First-principles data

With r2SCAN+rVV10, we obtain for the reaction O-H* + O-TaCl4* → (O)2TaCl3* + HCl (later ligand exchange; following O-H* + TaCl5 → O-TaCl4* + HCl; the grafted Ta is bonded to one O of the surface; one surface proton has also moved) on amorphous Ta2O5 with 4.7 OH per nm² (1.27 nm² cell) (remark: one patch of a glass that a learned potential made) a ΔZPE‡ of -0.13 eV.

Calculations on a Ga atom (bonded to 4 O; 3.30 Å from the defect) at interstitial H (charge -1; as a hydroxyl; nearest metals Ga at 2.4 Å, Zn at 2.5 Å, Zn at 2.7 Å, Ga at 3.2 Å and Ga at 3.2 Å) in amorphous Ga-Zn oxide (Ga:Zn = 2:1) with HSE06 on r2SCAN geometries (remark: such values missed their lab check; a learned potential made the glass; metals trap two of the electrons) yield a C_Q(⁷¹Ga) of -25.4 MHz.

Calculations on an In atom (neighbours O at 2.11, 2.12, 2.17, 2.24 and 2.44 Å; nearest metal Ga at 3.10 Å; 2.47 Å from the defect) at an O vacancy with one H 3.4 Å away (charge 0; as H on metal; the missing O was bonded to 1 In, 2 Ga and 1 Zn; the metals nearest to the vacant site are In at 1.8 Å, Zn at 2.0 Å, Ga at 2.5 Å, Ga at 3.2 Å and Ga at 3.3 Å) in a-InGaZnO (In:Ga:Zn = 1:2:1) with DFT-r2SCAN (remark: not checked against measurements; a learned potential made the glass; this method's Ga and In couplings were 30 to 70% too small in two measured radicals; the isotropic part lacks core polarization; this form is never the stable one in HSE06) yield an isotropic hyperfine parameter a for In-115 of 55.3 MHz, a principal ¹¹⁵In hyperfine coupling constant of least magnitude of 53.8 MHz, an intermediate-magnitude principal value of the ¹¹⁵In hyperfine tensor of 54.0 MHz and a largest-magnitude principal value of the ¹¹⁵In hyperfine tensor of 57.9 MHz.

With transition-state theory on r2SCAN+rVV10, we obtain for the etch step (*N)2(*NH)Si(OH) + HF(g) + HF(g) → (*N)(*NH)SiF(OH) + *NH + HF(g) (HF breaking the Si-N back bond (to *N), with a second HF as the proton's relay) on β-Si3N4(0001) (OH: 6.0 nm⁻², NH: 6.0 nm⁻²) (lateral cell size: 1.50 nm²) (remark: this method missed its lab check on barriers; a higher saddle may lie on the way; the saddle may be that of another motion; the surface is metastable, as it has a lower form) a log10 of the elementary-step rate constant in s⁻¹ from the adsorbed state at T = 25 °C of -10.5, a log10 of the elementary-step rate constant in s⁻¹ from the adsorbed state at T = 250 °C of -0.7 and a log10 of the elementary-step rate constant in s⁻¹ from the adsorbed state at T = 600 °C of 4.5.

With rev-vdW-DF2, we obtain for CH2CHNH2 adspecies on the Al termination of NiAl(100) (remark: this method missed its lab check on binding energies) a ΔG_ads (harmonic approximation, 200 °C, 10 Pa) of -1.17 eV, a ΔG_ads (harmonic approximation, 300 °C, 10 Pa) of -0.88 eV and a ΔG_ads (harmonic approximation, 400 °C, 10 Pa) of -0.60 eV.

With DFT-r2SCAN, we obtain for a Zn atom (bonded to 4 O; 3.74 Å from the defect) at interstitial H (charge -1; as a hydroxyl; nearest metals Zn at 2.4 Å, Zn at 2.5 Å, Ga at 2.6 Å, Ga at 2.8 Å and Zn at 3.0 Å) in a-GaZnO (Ga:Zn = 1:1) (remark: such values missed their lab check; a learned potential made the glass; metals trap two of the electrons; includes a lasting rearrangement of the glass) a C_Q(⁶⁷Zn) of 16.7 MHz and an asymmetry parameter η of the electric field gradient tensor of 0.20.

Calculations on an O atom (bonded to 3 Ga; 2.71 Å from the defect) at interstitial H (charge -1; as a hydroxyl; nearest metals Ga at 2.5 Å, Ga at 2.6 Å, Ga at 2.9 Å, Ga at 3.2 Å and Ga at 3.2 Å) in amorphous-phase Ga2O3 with LAK on r2SCAN geometries (remark: such values missed their lab check; a learned potential made the glass; it may ionize in a larger cell; metals trap two of the electrons) yield an electric quadrupole coupling constant C_Q of the O-17 nucleus of 5.17 MHz.

Calculations on a C atom (in C4H12NSi; bonded to 3 H and C; one of 2 alike) of the adsorbed product of the step Si-H* + SiH2(NEt2)2 → Si-SiH2(NEt2)* + HNEt2 on H-terminated Si0.5Ge0.5(100)-(2×1) (one H per dimer atom) (0.82 nm⁻² coverage) with PBEsol ΔSCF on r2SCAN+rVV10 geometries (remark: its lab check passed, but had no case like this; one random arrangement of the alloy; the product may have lower forms) yield a C 1s BE (vs. E_vac of the adsorbate-free surface, one-point calibration to experiment) of 289.41 eV.